First-principles data

europium(II) iodide(100) surface (space group Pnma), 12.1 Å thin film | DFT-PBEsol (remark: doubtful) | computed Eg 0.89 eV
BaPd₃Ga₂ (space group P6/mmm) | DFT-HSE06 | near-Fermi-level density of states (DOS, window half-width ≈ 0.4 eV) 0.238 states/eV per atom
ZrAuCu₄ (space group F-43m), neutral copper-on-gold antisite defect, 24-atom supercell, referenced to the pure elements | DFT-r2SCAN | formation energy E_f 0.93 eV
KHSe₃(100) surface (space group P-1), 6.3 Å thin film | DFT-HSE06 | computed Eg 1.98 eV
Ca₃MgPd₈ (space group Cm), neutral missing palladium atom (site 4 of 4), supercell size: 36 atoms | TM | near-Fermi-level density of states (DOS, window half-width ≈ 0.4 eV) 0.543 states/eV per atom
Y₂FeCo₃(10-10) surface (space group P6₃/mmc), 4.4 Å thin film | HISS (remark: doubtful: the cells may be in different spin or electronic states, so their differences needn't come from the stated change) | workfunction 2.83 eV
rhombohedral Sb2Te3 (space group R-3m), Ni substituting for Sb, 1 in 14 | PBEsol+DMFT | largest paramagnetic-state d-shell local moment at long times 0.581 μ_B | maximum instantaneous local moment of a d shell 1.003 μ_B
CsRbAgSb (space group P2₁/m), rubidium-site potassium, 1-in-8 replacement | DD-r2SCANH | computed maximum gap around the Fermi energy 2.106 eV | computed occupied-unoccupied gap 2.106 eV
RbAlPH (space group P6₃mc), phosphorus-site silicon, 1-in-18 replacement | DFT-HSE06 | length of lattice vector a 3.988 Å | cell parameter along the c axis 12.73 Å | doped-site bond distance d_avg, averaged over the 3 nearest neighbours 2.474 Å | per-atom volume change ΔV/V0 0.660 %
Ir₂Ni₁₂CuAg (space group Cmmm) | DFT-r2SCAN | enthalpy of formation 0.09 eV per atom
Ni₃AuO (space group Pm-3m), gold-site gallium, 1-in-7 replacement | SG4 | substitutional energy -0.97 eV
Sr2YCu3O6 (space group P4/mmm), (101) surface, 7.1 Å film | DFT-r2SCAN | workfunction 3.37 eV
RhPd₅Au₃ (space group Imm2) | MACE-MPA-0 (machine-learned potential) | incompressibility 152 GPa
Ba₆Mg₂In (space group Fmmm) | HSEsol | near-Fermi-level density of states (DOS, window half-width ≈ 0.2 eV) 0.792 states/eV per atom
Sb3Te2Se2 (space group C2/m) | HISS | near-Fermi-level density of states (DOS, window half-width ≈ 0.2 eV) 0.333 states/eV per atom
Au₃Ag₂In (space group P-6m2), neutral indium-on-silver antisite defect, supercell size: 24 atoms | DFT-HSE06 | near-Fermi-level density of states (DOS, window half-width ≈ 0.4 eV) 0.237 states/eV per atom
ZrS₂Br₂, bromine-site chlorine in a sheet, with 3.57% chlorine | DFT-HSE06 | thickness t measured between outermost atomic centres 3.979 Å | doped-site bond distance d_avg, averaged over the 2 nearest neighbours 2.616 Å | per-atom area change ΔA/A0 -0.245 %
SrIn₄Ga₃ (space group P4/mmm) | DFT-r2SCAN | near-Fermi-level density of states (DOS, window half-width ≈ 0.4 eV) 0.314 states/eV per atom
Mn₃Rh₂Se₈ (space group C2/m), rhodium-site ruthenium, 1-in-4 replacement | MACE-MPA-0 (machine-learned potential) (remark: not the ground state) | substitutional energy 0.60 eV
SrTl₂O₂ (space group R-3m) | MACE-MPA-0+D3(BJ) (machine-learned potential) | C44 3.14 GPa | Hill-averaged Poisson ratio 0.315
Mg₃PtAl₃Ge₂(10-10) surface (space group P-62m), 11.7 Å thin film | DFT (LDA) | near-Fermi-level density of states (DOS, window half-width ≈ 0.2 eV) 0.232 states/eV per atom
FeCoPt(11-20) surface (space group P-6m2), 10.2 Å thin film | DFT-r2SCAN | surface energy γ 1.99 J/m²
B2 IrAl (space group Pm-3m) | LAK | near-Fermi-level density of states (DOS, window half-width ≈ 0.4 eV) 0.285 states/eV per atom
WMo₂S₄Te₂ (space group Cm) | rVV10 | frequency of the lowest Γ-point optical mode (negative values denote imaginary frequencies) 84.41 1/cm